single gas-phase pair of neutral Ti and Xe atoms, lowest state identified, spin-unrestricted SCF by scalar-relativistic Hartree-Fock (remark: unlike r2SCAN's) → N↑ − N↓ at 1 Å separation 4, N↑ − N↓ at 1.6 Å separation 4, N↑ − N↓ at 1.8 Å separation 2, N↑ − N↓ at 2.6 Å separation 2, N↑ − N↓ at 2.8 Å separation 2, N↑ − N↓ at 3 Å separation 2